Computed values

When V_O+NH near the interface of amorphous HfO2 on amorphous In2O3 (in the amorphous In2O3, 1.3 Å away from interface 1) is calculated with HSE06 (remark: one site in one model; shallow levels aren't counted; the passivant doesn't stay bonded at the defect; the defect moves or rebonds away from this site; includes a wider rearrangement of the stack; a more oxidized form may be more stable; its depth differs with its charge), the stable charge with the Fermi level at the VBM of amorphous In2O3 is 6 e and the stable charge with the Fermi level at the CBM of amorphous In2O3 is 5 e.